| Formula | Space group | System | Method | Acceptor ionization energy (0/-) [eV] | (0/-) defect level below the bottom of the conduction band [eV] |
|---|---|---|---|---|---|
| HgGa4As4Se | #160 | nitrogen-on-selenium substitution | HSE06 | 0.02 | 0.96 |